Compound & System & Functional & Remark & Harm. freq. [cm-1] & Harmonic vibrational frequency upon H-to-D isotopic substitution [cm-1] \\
\hline
α-cristobalite SiO$_2$(101) with a single-silanol density of 4.9 nm⁻² & band of the Si-O stretch of OH bonded to Si (mixed with the motion of the slab's own bonds; the lower in wavenumber of 2 such; one mode per cell) at the reacting site after the step O-Ru(C5H5)* + H2O → O-Ru(OH)* + CpH (earlier: RuCp2 binds at O-H and loses Cp as CpH), 1.6 nm² cell & r2SCAN+rVV10 & such values missed their lab check in r2SCAN+rVV10; the product may have lower forms & 952 & 927 \\